amorphous InGaZnO4 of low density (5.24 g/cm³), Ga atom (bonded to 4 O; 3.68 Å from the defect) at an O vacancy holding one H (charge -1; as H on metal; the missing O was bonded to 1 In, 1 Ga and 1 Zn; nearest metals Zn at 1.6 Å, Ga at 2.1 Å, In at 2.7 Å, In at 3.6 Å and In at 3.7 Å)
functional: r²SCAN
remark: not checked against measurements; a learned potential made the glass; metals trap two of the electrons, and in HSE06 such forms are almost never as stable as charge +1; includes a lasting rearrangement of the glass; without the cell's charged background, about 0.2 eV higher per unit of positive charge; with the core hole its sign may differ
ΔEB(Ga 1s, initial state) with respect to the pristine-film Ga average: 0.15 eV
initial-state contribution to the Ga 1s binding energy shift, referenced to the same atom with no defect present: 0.03 eV